Calculated properties

compound & symmetry & case & theory & result \\
\hline
HgGeTe & P3m1 & (0001) surface & r2SCAN+rVV10 & γ$_{surf}$ 0.35 J m⁻² \\
Ge$_2$Ir$_3$Li(101) & Pnma & - & r²SCAN & γ$_{surf}$ 1.39 J m⁻² \\
In$_4$Pt$_2$Zr$_5$(100) & Pbam & - & r²SCAN & work function φ 3.95 eV \\
B$_3$CaHN$_4$ & P2$_1$/c & - & r²SCAN & magnetization M 0.00 Bohr magnetons per atom \\
Al$_4$CuMn$_6$Ni$_5$(11-23) & R3m & - & r²SCAN & γ$_{surf}$ 1.87 J m⁻² \\
Ag2Au4Ga3Al3O12 & C2/m & no spin & HSE06 & average volume per atom 11.6 Å3/atom \\
MnN$_{32}$Si$_{15}$ & R-3 & - & r²SCAN & average volume per atom 7.4 Å3/atom \\
AlBr$_4$In & Pnna & - & r²SCAN & self-trapped hole (STH) binding energy 0.83 eV; energy of the self-trapped hole level above the valence band maximum 2.03 eV \\
As$_6$HfMg$_4$Rh$_6$ & Im-3m & - & r²SCAN & computed bandgap energy 0.00 eV \\
KS$_6$Ta$_3$ & P-62m & - & r²SCAN & formation energy per atom -1.38 eV atom⁻¹ \\
Ca2Y2CuAu3Si4 & P-3m1 & - & r²SCAN & average volume per atom 20.9 Å3/atom \\
K2ReO4 & I4/mmm & (001) surface & r²SCAN & γ$_{surf}$ 0.19 J m⁻² \\